Simulation summary

Q: What does HSE06 give for tetragonal AgCsCl2?
A: The calculated smallest direct gap is 4.04 eV.

Task: estimate the PBE result for Y2RuRhB4 (space group P21/m).
Answer: calculated density 7.02 g/cm^3, energy above the convex hull of competing phases 30 meV/atom, cohesive energy per atom 6.39 eV per atom and N(E_F) 0.48 per eV per atom